Calculated properties

Formula; Space group; System; Theory; PBE0 band gap with 15% exact exchange [eV]
Au1 Cs1 K4 Sn4; I-4; share: 15; PBE0 with 15% exact exchange; 1.41